Calculated properties

reaction [In(H$_{2}$O)$_{6}$]³⁺ + C$_{2}$H$_{4}$NO$_{2}$⁻ ⇌ [In(C$_{2}$H$_{4}$NO$_{2}$)(H$_{2}$O)$_{4}$]²⁺ + 2 H$_{2}$O in aqueous solution, ligand, in any protonation state: glycinate; r²SCAN-D4/SMD//B3LYP-D4 with 12 explicit outer waters (remark: the same calculation in ωB97M-V/SMD missed its lab check; the method's mean absolute error on like measurements is 1.9 log units); log stability constant (log₁₀ K) at 25 °C: 7.6
amorphous 5:1:6 indium-gallium-zinc oxide, 13 O atoms (those within 4 Å of the defect) at an O vacancy (charge 0; the missing O was bonded to 1 In, 1 Ga and 2 Zn; nearest metals Ga at 1.7 Å, In at 1.8 Å, Zn at 1.9 Å, Zn at 2.8 Å and Zn at 2.9 Å); r2SCAN (remark: not checked against measurements; a learned potential made the glass); initial-state ⟨E$_{B}$(defect) − E$_{B}$(no defect)⟩ for the O 1s level of the same atoms: 0.03 eV
CoSi$_{2}$, [11-2]-oriented open step edge on the (111) face, structure: fluorite (C1), reconstruction: none, terrace termination: full Si-Co-Si layer, step height: one layer, vicinal surface: (375), terrace width: 9.4 Å, edge termination: third lowest in PBEsol energy at mid-range μ, least coordinated atom: Co (CN 4), Si deficiency relative to bulk and terraces: 1 per period; PBEsol (remark: such dipoles came out smaller than the few measured ones); step dipole moment per repeat unit (positive when it reduces the work function): 0.740 D
β-Si3N4 in P63/m, vacancy on N's site, 6h N site, charge +1; r²SCAN + T-matrix (remark: not checked against measurements; the defect's scattering is probably a little low; a weak resonance can come from the cell's size; this method makes the pure crystal's conductivity far too high; a lower structure may have been missed; this charge state may not be the stable one); frequency of resonant phonon scattering: 4.4 THz
a vacancy of Se beside a vacancy of Se across the layer in free-standing monolayer 1T-SnSe2; HSE06 (remark: such sites, shapes and spins missed their lab check); total spin magnetization for charge state +2: 0.0 μ_B; total spin magnetization for charge state +1: 1 μ_B; total spin magnetization for charge state 0: 0.0 μ_B
interstitial N at the coincidence interface of Si-terminated CoSi2(111) with bcc Ta(110), one solute atom per 1.22 nm², matched at 5:8 surface cells, rotated by 24.7°, Ta strained by 0.5% and -1.5%; r2SCAN (remark: not checked against measurements; an idealized interface, with no sites tried inside the Ta; the conductor would break within itself first); free-surface segregation energy from an interstitial site in bulk CoSi2 (negative if bound) (solute on the Ta fracture surface): -4.88 eV
alpha-Al2O3 in R-3c, C on Al's site next to interstitial O, in its lowest form at each charge; HSE06 (remark: not checked against measurements); lowest principal value of the elastic dipole tensor for q = -3, E$_{F}$ = E$_{VBM}$ (positive = expansive): 22.7 eV; intermediate principal value of the elastic dipole tensor (positive = expansive) for charge state -3, Fermi level at the VBM: 39.6 eV; largest elastic dipole eigenvalue at charge -3, Fermi energy at the valence-band maximum (positive if the lattice expands): 50.3 eV
single gas-phase pair of neutral Tc and Os atoms, head-on approach along the lowest potential curve found, at the stated c.m. energy; scalar-relativistic Hartree-Fock (remark: not checked against measurements; lacks spin-orbit coupling, which matters here); minimum internuclear distance at a collision energy of 10 eV: 1.665 Å; minimum internuclear distance at a collision energy of 30 eV: 1.412 Å; minimum internuclear distance at a collision energy of 100 eV: 1.170 Å
hydroxylated monoclinic HfO$_{2}$(-111) surface (2.3 terminal OH/nm², 2.3 bridging OH/nm²), surface O atom (bonded to 2 H and Hf; 0.5 Å above the adsorbate-free surface's top heavy atom) beside intact adsorbed CoCp(CO)2, coverage 0.76 × 10¹⁴ cm⁻²; r²SCAN on r²SCAN+rVV10 geometries (remark: a bond of the surface opens); O Bader charge (ground state): -1.32 e
SrIrP in P213, r2SCAN structure; PBEsol + Boltzmann transport with a constant mean free path (remark: the same calculation in r2SCAN missed its lab check); weak-field ordinary Hall coefficient at 295 K: 9.97 ×10⁻¹⁰ m³/C
SiHCl* → SiH* + Cl* on Cu(111); harmonic transition-state theory on r²SCAN+rVV10//rev-vdW-DF2 (remark: the same calculation in rev-vdW-DF2 missed its lab check on barriers); 200 °C forward rate constant, log10(k/s⁻¹): 10.5; 300 °C forward rate constant, log10(k/s⁻¹): 10.9; 400 °C forward rate constant, log10(k/s⁻¹): 11.1; log10(k$_{rev}$/s⁻¹) at 300 °C, per site at unit coverages: 8.6
amorphous In-Zn oxide (In:Zn = 5:1), O atom (bonded to 3 In and 1 Zn; 3.06 Å from the defect) at interstitial H (charge -1; as a hydroxyl; nearest metals Zn at 2.4 Å, Zn at 2.5 Å, In at 2.7 Å, In at 2.7 Å and In at 3.5 Å); HSE06 on r²SCAN geometries (remark: such values missed their lab check; a learned potential made the glass; it may ionize in a larger cell; metals trap two of the electrons, and in HSE06 such forms are almost never as stable as charge +1; includes a lasting rearrangement of the glass; the sign means little, as η is near 1); ¹⁷O quadrupole coupling constant (C_Q): -3.30 MHz
clean Ge-terminated Si(001)-(2×1), reaction SiHCl3(g) → SiHCl2* + Cl* (dissociative adsorption; the two halves go to the two atoms of one dimer) at whichever two nearby dimer atoms give the lowest path (bare Ge and bare Ge), surface cell area 2.36 nm²; rev-vdW-DF2//r²SCAN+rVV10 (remark: r2SCAN+rVV10 missed its lab check on barriers); barrier height referenced to the adsorbed state: 0.39 eV; transition state energy with respect to the isolated reactants: 0.00 eV; activation energy for the back reaction: 1.47 eV; ΔE‡_overall, largest rise from any state to a subsequent one: 0.39 eV
amorphous 1:3:2 indium-gallium-zinc oxide, O atom (bonded to 1 In and 3 Zn; 3.43 Å from the defect) at an O vacancy (charge 0; the missing O was bonded to 2 In and 1 Ga; nearest metals In at 1.6 Å, Ga at 1.9 Å, In at 2.0 Å, Ga at 3.2 Å and Ga at 3.2 Å); r2SCAN (remark: such values missed their lab check; a learned potential made the glass); ¹⁷O quadrupole coupling constant (C_Q): -2.82 MHz; η (EFG): 0.44
CHCHCHCCH(ads) on Ru(10-11); rev-vdW-DF2 (remark: this method missed its lab check); reaction energy of formation from gaseous CH$_{4}$ and gaseous H$_{2}$: 3.49 eV
TiO$_{2}$ (amorphous), one He atom, static structure, most stable location in one simulation box, center-to-nearest-atom distance in undisturbed glass: 2.58 Å, shortest contact: He···O 2.62 Å; r²SCAN+rVV10 (remark: a learned potential made the glass); Bader atomic charge Q(He): -0.02 e; displacement of the most displaced atom of the amorphous host: 0.04 Å; glass strain energy: 0.00 eV
Cl at the Cu(111)/3C-SiC(111) coincidence interface with Si-terminated SiC, area per solute 0.72 nm², supercell with 13:9 surface cells, rotation angle 13.9°, in-plane strains in SiC of -1.4% and -1.4%; RPBE (remark: the same calculation in r2SCAN missed its lab check; an idealized interface, with no sites tried inside the SiC; the conductor would break within itself first; includes a transfer of charge that parted faces wouldn't have); free-surface minus interface segregation energy per solute atom (Rice-Wang, negative = embrittling), with the solute on the SiC fracture surface: -3.33 eV
appearance of Cl⁺ from gaseous MnO$_{2}$Cl under electron impact (co-products: MnO$_{2}$ + 2 e⁻); ωB97M-V//ωB97X-D3(BJ) (remark: not checked against measurements; a ground state's spin is unsure); 0 K thermochemical threshold energy: 16.10 eV
amorphous InGaZnO4, O atom (bonded to 2 Ga and 1 Zn; 2.23 Å from the defect) at interstitial H (charge -1; as a hydroxyl; nearest metals Zn at 2.3 Å, Zn at 2.5 Å, Zn at 2.6 Å, In at 2.7 Å and Ga at 3.3 Å); r2SCAN (remark: not checked against measurements; a learned potential made the glass; it may ionize in a larger cell; metals trap two of the electrons, and in HSE06 such forms are almost never as stable as charge +1; without the cell's charged background, about 0.2 eV higher per unit of positive charge; with the core hole its sign may differ); O 1s binding energy shift in the initial-state approximation, relative to the O mean in the pristine film: -0.79 eV; initial-state ΔBE(O 1s) vs. the same atom without the defect: 0.02 eV
Si, H$_{\mathrm{i}}$–C$_{\mathrm{Si}}$, charge 0, spin 1/2, about C3v symmetry, nucleus: Si with 4 Si at 2.34 to 2.36 Å, 3.55 Å from the atom with the most spin, mean of 3 alike; HSE06; site spin magnetisation (Voronoi-cell integration): 0.032 electrons; s-orbital spin population in the atom's PAW sphere: 0.004 electrons; atomic p spin population ρ$_{p}$ (PAW sphere): 0.007 electrons; d-orbital spin population in the atom's PAW sphere: 0.002 electrons
OsAl in No. 221, interstitial boron (B$_{\mathrm{i}}$) diffusion; RPBE on rescaled r²SCAN geometries (remark: not checked against measurements); migration energy for three-dimensional diffusion excluding zero-point energy: 1.68 eV; migration energy E$_{m}$ for three-dimensional diffusion including r2SCAN ZPE: 1.64 eV
amorphous SiO$_{2}$ surface bearing 4.1 OH groups per nm², reaction [C5H8O2]H* + RuO4 → [C5H8O2]ORuO2(OH)* at a full inhibitor layer of pivalic acid (bound by tBuCOOH + OH* → C5H9O2* + H2O; 2.8 per nm²), in-plane cell area 1.45 nm², pressure of the gas 10 Pa; transition-state theory on optB88-vdW//r²SCAN+rVV10 (remark: not checked against measurements; one patch of a glass that a learned potential made; the slab has a lower form; with estimated vibrations); log10 of the net turnover frequency in s⁻¹ at 150 °C, neglecting competing reactions: -9.0; log10 of the net turnover frequency in s⁻¹ at 250 °C, neglecting competing reactions: -7.2; log10 of the net turnover frequency in s⁻¹ at 350 °C, neglecting competing reactions: -5.9
aqueous cleavage of the Ti-N bond of Ti(NH2)3-NHTi(NH2)3 (a cluster model of a nitrogen-rich nitride of Ti) by OH⁻, 3 additional explicit water molecules, 1 M etchant, hydrolysis; B3LYP-D4/C-PCM (remark: this method missed its lab check; the metal has fewer neighbors than in many solids, so may react far more easily than its film; the metal may hold too few waters; ωB97M-V's barriers on metals are below measured ones; forms with a further bridge, which can be much lower, were left out); Gibbs energy change at 25 °C on going from the structure at the foot of the ωB97M-V barrier to the one at its top: 34.8 kJ mol⁻¹
amorphous Ga-Zn-O with Ga:Zn = 2:1, Zn atom (bonded to 5 O; 2.98 Å from the defect) at an O vacancy holding one H (charge +1; as H on metal; the missing O was bonded to 3 Ga; nearest metals Ga at 1.8 Å, Ga at 2.0 Å, Ga at 2.3 Å, Zn at 3.2 Å and Ga at 3.3 Å); r2SCAN (remark: not checked against measurements; a learned potential made the glass; without the cell's charged background, about 0.2 eV higher per unit of positive charge; with the core hole its sign may differ); Zn 1s binding energy shift in the initial-state approximation, relative to the Zn mean in the pristine film: -0.12 eV; initial-state ΔBE(Zn 1s) vs. the same atom without the defect: 0.04 eV